Calculated properties

Q: What does vdW-DF-cx give for a Ga atom occupying a Ge lattice site (Ga_Ge) in a sheet of SnGeS2Se2 (16.7% Ga doping)?
A: The calculated widest gap near the Fermi level is 0.401 eV and the calculated gap between filled and empty levels is 0.000 eV.